According to TASK, an O vacancy near the interface of GeO2 on Ge(001) (2.7 Å into the amorphous GeO2 from interface 1, at a site bonded to 2 Ge) (remark: one site in one model; a metastable level in HSE06; includes a wider rearrangement of the stack; the carrier is trapped on other atoms nearby; its rebonding leaves an atom further out short of a bond; not converged with the cell's size; a charge may be bound only by the small cell; the same calculation in HSE06 missed its lab check) has a -1/-2 trap level above the germanium valence band edge of 0.20 eV.

According to TASK, H_i in the interfacial region of HfO2 on Ge(001) (0.2 Å into the Ge from interface 1, the upper (001) face of Ge against HfO2, bonded to 1 O at charge +1, bonded to 1 O at charge -1) (remark: one site in one model; one charge is only metastable; its rebonding leaves an atom further out short of a bond; the H stays a proton, with its electrons on the stack's own atoms; the same calculation in HSE06 missed its lab check) has a 0/-1 trap level above the germanium valence band edge of -0.53 eV.